low-density a-InGaZnO₄ (ρ = 4.75 g/cm³), O atom (bonded to 2 In, 1 Ga and 1 Zn; 3.39 Å from the defect) at an O vacancy (charge 0; the missing O was bonded to 3 In and 1 Ga; nearest metals In at 1.6 Å, In at 2.2 Å, In at 2.5 Å, Ga at 2.6 Å and Zn at 3.4 Å) | r2SCAN (remark: such values missed their lab check; a learned potential made the glass) | ¹⁷O quadrupolar coupling constant C_Q -3.30 MHz | electric field gradient asymmetry parameter 0.20